Simulation summary

We ran r²SCAN on Cu3Sn (100) in Pmmn, no. 59 (D0a structure, axes b < c < a, 16.4 Å slab, with a stepped cut in a cell of 4.28 × 9.56 Å, for the Sn atom 0.74 Å below the outermost atom) and found that its Bader charge is 0.22 e and its shortest Sn-Cu distance is 2.566 Å. We ran harmonic transition-state theory on rev-vdW-DF2 on CH3CH2OH(ad) → CH2CH2OH(ad) + H(ad) on Cp/Ru(0001) (Cp precoverage 1.9 × 10¹⁴ cm⁻²) (supercell area of 1.59 nm²) (remark: this method missed its lab check on clean surfaces' barriers) and found that its log10 of the forward rate constant in s⁻¹ (200 °C) is 5.8, its log10 of the forward rate constant in s⁻¹ (300 °C) is 6.9, its log10 of the forward rate constant in s⁻¹ (400 °C) is 7.7 and its log10 of the backward rate constant in s⁻¹ (300 °C, per site at unit coverages) is 4.7. We ran r2SCAN molecular dynamics on the recoil ejection of Al from the surface of surface obtained by adding 6.7 Br atoms per nm² to bare Al(110) (kick along the outward normal to the Al atom, which has 7 Al-Al and 2 Al-Br bonds to the surface and lies 2.24 Å below the highest atom, 0.90 nm² cell at 0 K, one trajectory after a recoil of 9.541 eV, the departing fragment being the kicked atoms with any ligands that hung on them, less any that have broken away) and found that its rise of the departing fragment (at 6.6 fs) is 0.54 Å, its rise of the departing fragment (at 13.85 fs) is 1.07 Å, its rise of the departing fragment (at 21.97 fs) is 1.50 Å, its rise of the departing fragment (at 44 fs) is 2.01 Å, its rise of the departing fragment (at 149.56 fs) is 2.51 Å and its rise of the departing fragment (at 211.89 fs) is 3.05 Å. When a Rh substitutional on Zn in ordered Mg0.125Zn0.875Se in F-43m, no. 216 (atomically ordered alloy, substitution at the 4b Wyckoff site, 4 neighbouring Se atoms, average site–Se distance 2.47 Å) is calculated with DD-RSH-CAM, the emission width at 300 K (hole capture at charge -1) is 0.30 eV. We ran r²SCAN on an In atom (neighbours O at 2.07, 2.09, 2.12, 2.13 and 2.16 Å; nearest metal In at 3.16 Å; 5.01 Å from the defect) at an O vacancy holding one H (charge 0; as H on metal; the missing O was bonded to 2 Ga and 1 Zn; nearest metals Ga at 2.0 Å, Zn at 2.0 Å, Ga at 2.1 Å, Ga at 3.4 Å and Zn at 3.9 Å) in a-In–Ga–Zn–O with cation ratio In:Ga:Zn = 1:3:2 (remark: a learned potential made the glass; this form is never the stable one in HSE06) and found that its net s spin on the atom (in its PAW sphere) is 0.006 electrons, its net p spin on the atom (in its PAW sphere) is 0.004 electrons and its net d spin on the atom (in its PAW sphere) is 0.001 electrons. When a gain peak (mostly the symmetric Sn-H stretch of SnH2 bonded to Ge) in the infrared difference spectrum (after less before, reacting groups only, field normal to the surface, 20 cm-1 line width) of the step SnH4(g) → SnH3* + H* (at neighbouring atoms of two dimers in one row (bare Si and bare Ge)) on silicon (001) (clean, 2x1 reconstruction) (2.4 nm² surface cell) is calculated with r2SCAN+rVV10 (remark: the product may have lower forms), the harmonic wavenumber is 1870 cm-1. We ran rev-vdW-DF2 on the splitting of adsorbed Ir(acac)(CO)2 into Ir(CH3C(O)CC(CH3)O)(CO)2* and H* on Ir(211) with a preadsorbed CO density of 7.7 per nm² (1.82 nm² cell, acac: acetylacetonate) (remark: the barrier may be far too high, as the path may not begin at the reactant's lowest pose) and found that its C-H distance in the transition state (breaking bond) is 1.59 Å, its magnitude of the transition state's imaginary frequency (rigid slab) is 727 cm-1, its net Bader charge on the adsorbate in the transition state is -0.17 e and its zero-point correction to the forward barrier is -0.17 eV. When Co at an interstitial site in ordered Mg0.5Zn0.5O in Pmc21, no. 26 (atomically ordered alloy) is calculated with r2SCAN with HSE06 band edges (remark: a lower state may be missing; an unsure finite-size correction; such peaks were too low in GaN), the emission peak if radiative (hole capture at charge +1) is 0.96 eV. We ran r²SCAN on diffusion of interstitial Cr in tungsten mononitride (WN) in Pm-3m, no. 221 (remark: not checked against measurements) and found that its migration barrier (in all three dimensions) is 6.16 eV and its solution energy at the highest saddle (against bulk Cr) is 5.21 eV. We ran binary-encounter-Bethe (BEB) theory on G0W0 levels//ωB97X-D3(BJ) on gaseous NiBr(NH2) (name: amidobromonickel) (remark: not checked against measurements) and found that its total electron-impact ionization cross section at 10 eV is 0.00958 Å², its total electron-impact ionization cross section at 12 eV is 0.686 Å², its total electron-impact ionization cross section at 15 eV is 2.08 Å², its total electron-impact ionization cross section at 20 eV is 4.20 Å², its total electron-impact ionization cross section at 30 eV is 7.07 Å² and its total electron-impact ionization cross section at 50 eV is 9.53 Å². When an O vacancy next to a C substitutional on Al in alpha-aluminum oxide (total spin moment of 2 μB in the -1 charge state and 1 μB in the -2 charge state) is calculated with HSE06 (remark: the same atoms are lower as another defect; it has rearranged away from the named sites; such values missed their lab check), the emission width at 0 K (electron capture at charge -1) is 0.88 eV and the emission width at 0 K (hole capture at charge -2) is 0.85 eV. We ran binary-encounter-Bethe (BEB) theory on G0W0 levels//ωB97X-D3(BJ) on gaseous IrCp(CO)(py) (name: carbonyl(cyclopentadienyl)(pyridine)iridium) (remark: not checked against measurements) and found that its total electron-impact ionization cross section at 50 eV is 36.6 Å², its total electron-impact ionization cross section at 70 eV is 38.3 Å², its total electron-impact ionization cross section at 100 eV is 37.0 Å², its total electron-impact ionization cross section at 200 eV is 29.3 Å², its total electron-impact ionization cross section at 500 eV is 17.2 Å² and its total electron-impact ionization cross section at 1000 eV is 10.4 Å². When a Zn substitutional on Ga next to a Ge substitutional on Ga in beta-gallium(III) oxide (lowest-energy configuration for each charge state) is calculated with HSE06 (remark: the pair may not be bound; the supercell may bias an open shell's anisotropy; not checked against measurements), the change in formation energy at a hydrostatic volume change of -1.5% (charge +2, Fermi level at the valence band top) is 78 meV, the change in formation energy at a hydrostatic volume change of +1.5% (charge +2, Fermi level at the valence band top) is -82 meV, the change in formation energy at -2% biaxial strain in the (001) plane (charge +2, Fermi level at the valence band top) is 214 meV, the change in formation energy at +2% biaxial strain in the (001) plane (charge +2, Fermi level at the valence band top) is -65 meV, the change in formation energy at -1% strain under uniaxial stress along [100] (charge +2, Fermi level at the valence band top) is 40 meV and the change in formation energy at +1% strain under uniaxial stress along [100] (charge +2, Fermi level at the valence band top) is -40 meV. When Os diffusion by exchange with a vacancy in AlCTa2 in P63/mmc, no. 194 (replacing aluminum, with an aluminum-site vacancy as its partner) is calculated with optB86b-vdW on r2SCAN geometries (remark: not checked against measurements; the host rearranges differently round the pair and the lone vacancy), the solute-vacancy binding energy (positive if they attract) is 0.05 eV. We ran rev-vdW-DF2 on Ru(tmm) adsorbed on Al/Ru-terminated RuAl(110) (tmm: trimethylenemethane) (remark: this method missed its lab check) and found that its formation energy (against Ru(s), CH4(g) and H2(g)) is 3.88 eV. When the reaction B-O + H2S → B-SH + H-O of one molecule with one B-O bond in borophosphosilicate glass with a 3:2:14 molar ratio of boron to phosphorus to silicon (model composition Si28B6P4O75) (search over bonds of this kind, lowest result) is calculated with PBE0-D3(BJ) on r2SCAN+rVV10 geometries (remark: the same calculation in r2SCAN+rVV10 missed its lab check on reaction energies; the glass is a bond-switching model), the reaction energy (from the free gas and the empty glass, negative if favourable) is -0.13 eV. When the gas-phase protolysis Pt(acac)2 + (CH3)3CNH2 → Pt((CH3)3CNH)(acac) + Hacac (Hacac: acetylacetone (enol), acac: acetylacetonate) is calculated with PBE0-D3(BJ)//ωB97X-D3(BJ) (remark: the same calculation in ωB97M-V missed its lab check on transition metals' reaction enthalpies), the reaction enthalpy at 298 K is 138.2 kJ/mol. We ran HSE06 on r2SCAN geometries on interstitial He at the 90° Shockley partial in Ge in Fd-3m (Burgers vector 1/6⟨112⟩, line along ⟨110⟩, glide plane (111), core structure: glide set, with the single-period reconstruction, one defect per 16.1 Å of line) (remark: the same calculation in r2SCAN missed its lab check in Si; the clean core has a lower form, which was corrected for; an electronic state is unsure) and found that its binding energy to the dislocation (positive if they attract, Fermi level 0.04 eV above the valence band) is 0.32 eV and its binding energy to the dislocation (positive if they attract, Fermi level 0.61 eV above the valence band) is 0.32 eV. When Be on Si's site next to Ti on Si's site in 4H-SiC in P63mc (4H polytype, charge 0, spin 1, on the hexagonal site of Si and the quasi-cubic site of Si, about Cs symmetry, nucleus: Si with 4 C at 1.86 to 1.90 Å, 1.86 Å from the atom with the most spin, mean of 2 alike) is calculated with r2SCAN on HSE06 geometries, the net spin on the atom (in its Voronoi cell) is -0.001 electrons. When ZnTe:Ga (F-43m, N_Ga = 5.6×10²⁰ cm⁻³, 3.12% of Zn sites) (without spin-orbit coupling, r2SCAN+rVV10 cell size and shape kept as before doping, periodically spaced neutral dopants) is calculated with r²SCAN (remark: not checked against measurements; its carriers are neither clearly free nor bound), the mean energy of the minority-spin Ga s level in the conduction band (above the valence band edge) is 1.96 eV, the bottom of the minority-spin Ga s level in the conduction band (above the valence band edge) is 1.75 eV, the top of the minority-spin Ga s level in the conduction band (above the valence band edge) is 2.06 eV, the filling of the minority-spin Ga s level in the conduction band is 2 % and the share on Ga of the minority-spin Ga s level in the conduction band is 30 %. We ran HSE06 on r2SCAN geometries on an In atom (bonded to 6 O at 2.12 to 2.25 Å) in non-crystalline In-Ga oxide of metal composition In:Ga = 1:2 (pristine, quenched model 4) (remark: such values missed their lab check, which had only other elements; a learned potential made the glass) and found that its quadrupole coupling C_Q of ¹¹⁵In is 115 MHz. We ran r2SCAN+rVV10 on rescaled rev-vdW-DF2 geometries on a single tantalum solute atom on a substitutional site 2.5 Å below the (111) surface of molybdenum (remark: the same calculation in rev-vdW-DF2 missed its lab check on pure metals) and found that its substitution energy (Ta taken from solid Ta, Mo returned to solid Mo) is -0.34 eV and its segregation energy (from the like site 5.2 Å deep, negative if this site is favored) is 0.05 eV. When gas-phase silyl group transfer between VOCl3 and SiH2Cl2 producing VO(SiHCl2)Cl2 and HCl is calculated with PW6B95-D3(BJ)//ωB97X-D3(BJ) (remark: not checked against measurements; a species has a lower, rearranged form), the reaction enthalpy at 298 K is 99.3 kJ/mol. When the reaction Si2H6* → 2 SiH3* on Si-terminated C54-TiSi2(111) precovered with 3.9 (Cp) per nm² (supercell area of 1.82 nm²) is calculated with harmonic transition-state theory on r2SCAN+rVV10//rev-vdW-DF2 (remark: the same calculation in rev-vdW-DF2 missed its lab check on clean surfaces' barriers; the layer has a lower arrangement that the search missed), the log10 of the forward rate constant in s⁻¹ (200 °C) is -2.8, the log10 of the forward rate constant in s⁻¹ (300 °C) is -0.6, the log10 of the forward rate constant in s⁻¹ (400 °C) is 1.0 and the log10 of the reaction probability per collision from the gas (300 °C, if the layer doesn't block it) is -13.2.